Formula & Symmetry & Case & Functional & Remark & Result \\
\hline
VB3 & R-3m & - & PET-OMAD-S (machine-learned potential) & - & G_VRH 192.8 GPa; E_VRH 452.2 GPa; elastic stiffness coefficient c11 568.4 GPa; elastic stiffness coefficient c12 85.32 GPa; elastic stiffness coefficient c13 137.8 GPa; elastic stiffness coefficient c33 289.8 GPa \\
rhombohedral CdBaS2 & R-3m & - & PBEsol & - & static ε_r 6.7 \\
Zr5Al & Cmmm & - & LDA (VWN) & - & theoretical energy gap 0.00 eV \\
tetragonal Ni2CaBaSi2 & P4mm & - & MACE-MPA-0 (machine-learned potential) & - & G_VRH 23.62 GPa; E_VRH 57.65 GPa; elastic stiffness coefficient c11 106.3 GPa; elastic stiffness coefficient c12 5.14 GPa; elastic stiffness coefficient c13 21.57 GPa; elastic stiffness coefficient c33 33.97 GPa \\
KSe8 & I4/mmm & - & HSE06 & - & enthalpy of formation -0.05 eV per atom \\
tetragonal AlPt2Ti2Sb & I-42d & - & PBEsol & doubtful & hole effective mass (harmonic mean over directions) 1.101 m0 \\
tetragonal SnPt2AlSr & I-4m2 & - & SCAN & - & DOS within ~0.2 eV of E_F 0.434 states/eV per atom \\
trigonal CuBa2 & P-3m1 & - & SOGGA & - & DOS within ~0.2 eV of E_F 0.918 states/eV per atom; average electron speed at the Fermi level 3.801 10⁵ m/s \\
trigonal CV2 & P-3m1 & +2.4% uniaxial strain along [11-20], other dimensions held & PBEsol & without LO-TO splitting & maximum zone-center phonon frequency (no LO-TO splitting) 704 cm^-1 \\
tetragonal MgB2GeN4 & I-42m & at 8 GPa & M06-2X & - & theoretical energy gap 7.37 eV \\
rhombohedral PtSSe & R-3m & - & r2SCAN+D3(BJ) & - & theoretical energy gap 0.31 eV \\
CaPdAl6 & P4/mmm & - & GAM & doubtful: it relaxed to a cell whose proportions differ from the given one's by over 8% & enthalpy of formation 0.17 eV per atom \\
trigonal Cu3CsSe2 & P-3m1 & - & r²SCAN & doubtful: two programs disagree under PBEsol & c-axis length 7.260 Å \\
orthorhombic Ga4AgCuAs2Te4 & C222 & - & HSE06 & - & average distance from Ag to its 4 nearest neighbors 2.733 Å \\
rhombohedral Cu4SiP & R-3m & - & TM & doubtful: the cell isn't fully relaxed & DOS within ~0.2 eV of E_F 0.375 states/eV per atom \\
tetragonal Rh6ZrSc & P4/mmm & - & r²SCAN & - & enthalpy of formation -0.70 eV per atom \\